Computed values

Calculations on interstitial H near the HfSiO$_4$/Si(001) interface (0.1 Å into the Si from interface 2, the lower (001) face of Si against HfSiO4, bonded to 1 O at charge +1, bonded to 1 Si at charge -1) with HSE06 (remark: one site in one model; its rebonding leaves an atom further out short of a bond) yield a total spin magnetic moment (q = 0) of 1 μ_B, a closest-neighbor bond length of the H atom, to Si, charge state 0 of 1.506 angstrom, a partial charge of the hydrogen atom from intrinsic atomic orbitals, charge state 0 of -0.09 e and a largest Hirshfeld-projected spin on any one atom, an Si atom, charge state 0 of 0.47 μ_B.
With HSE06+D3(BJ), we obtain for a Mo vacancy near the interface of amorphous SiO2 on monolayer MoS2 (3.1 Å into the monolayer MoS2 from interface 1, at a site bonded to 6 S) (remark: one site in one model; the carrier is trapped on other atoms nearby) a total spin magnetic moment (q = -3) of 1 μ_B, a shortest S-S distance across the vacancy in charge state -3 of 2.02 angstrom and a largest Hirshfeld-projected spin on any one atom, an Mo atom, charge state -3 of 0.32 μ_B.
Calculations on C on O's site with added H near the interface of amorphous HfO2 on amorphous InGa3Zn2O8 (0.1 Å into the amorphous HfO2 from interface 1) with HSE06 (remark: one site in one model; the passivant doesn't stay bonded at the defect) yield a total spin magnetic moment (q = +3) of 0.00 μ_B.
Calculations on W_Ga with an additional H near the a-SiO$_2$/a-InGaZnO$_4$ interface, model 2 (1.8 Å from interface 1 on the amorphous InGaZnO$_4$ side) with HSE06 (remark: one site in one model; the passivant doesn't stay bonded at the defect) yield a total spin magnetic moment (q = +2) of 0.00 μ_B.